Formula, Symmetry, System, Method, Remark, Result
monoclinic Cs2Ga2As2O, C2/m, -, LDA, -, calculated electronic band gap 0.95 eV
Fr2AgAsCl6, Fm-3m, -2.4% biaxial strain in the (001) plane, PET-MAD-S 1.6+D3(BJ) (machine-learned potential), -, energy relative to the unstrained structure 8.637 meV atom⁻¹; mean in-plane normal stress in the tension-positive convention -2.180 GPa
tetragonal Ba2FeAuN, P4/mmm, -, GGA-PBEsol, without LO-TO splitting, highest Γ-point phonon frequency 759 cm-1
Mo2SiGe, Pmmm, -, PET-OMAD-S (machine-learned potential), -, lowest zone-centre optic mode frequency (negative when imaginary) -152.5 cm-1
PNO, Cc, +2% biaxial strain in the (001) plane, vdW-DF3-opt2, -, cell volume per atom 12.8 Å^3/atom
tetragonal CsAuH3, I4/mmm, -, GGA-PBEsol, -, directionally averaged hole effective mass (harmonic mean) 0.495 m_e; modulus of rigidity (Hill average) 7.99 GPa; aggregate Young's modulus Y (VRH) 20.44 GPa; C11 28.50 GPa; C12 4.88 GPa; C13 11.98 GPa
rhombohedral In2Ga2AsP3, R3m, at p = 2 GPa, SevenNet-0 (machine-learned potential), -, cell volume per atom 23.5 Å^3/atom
tetragonal LaCr2Si2C, P4/mmm, uniaxially strained by +1% along [001], HSE, -, lowest zone-centre optic mode frequency (negative when imaginary) 168.6 cm-1
Cs2KRbSe2, P-4m2, -, HSE03+SOC, -, calculated Eg (direct) 2.365 eV; modulus of rigidity (Hill average) 5.25 GPa; aggregate Young's modulus Y (VRH) 13.99 GPa; C11 20.62 GPa; C12 12.43 GPa; C13 8.67 GPa
tetragonal Au4SnSb, P4mm, -, r²SCAN, doubtful: it relaxed to a cell whose proportions differ from the given one's by over 8%, cell volume per atom 20.9 Å^3/atom
Ru4PtNi, Cmmm, -, GGA-PBEsol, -, ΔEf 0.05 eV/atom
tetragonal VPd2Ni, P4/mmm, keeping the VPd2Au lattice, r²SCAN, doubtful, N(E) within ~0.2 eV of EF 0.815 states/eV per atom; avg. Fermi velocity vF 3.611 10⁵ m/s; degree of spin polarisation around EF -2.86 %